DFT results

r2SCAN+rVV10 predicts that a gain peak (mostly the C-H stretch of CH bonded to two C and Hf; the higher in wavenumber of 2 such) in the infrared difference spectrum (after less before, reacting groups only, field normal to the surface, 20 cm-1 line width) of the step O-H* + HfCp2Cl2 → O-Hf(C5H5)2Cl* + HCl on α-cristobalite SiO$_{2}$(101) surface with 4.9 single silanol groups per nm² (in-plane cell area of 1.6 nm²) (remark: not checked against measurements; the product may have lower forms) has an infrared intensity per cell of a single line as high as the gain peak of 6.7 km/mol.